Task: estimate the DFT-r2SCAN result for Sc2AuAlC (P4/mmm).
Answer: spectral reflectance R(λ) at 450 nm 43 %, spectral reflectance R(λ) at 550 nm 46 %, spectral reflectance R(λ) at 633 nm 49 % and spectral reflectance R(λ) at 650 nm 50 %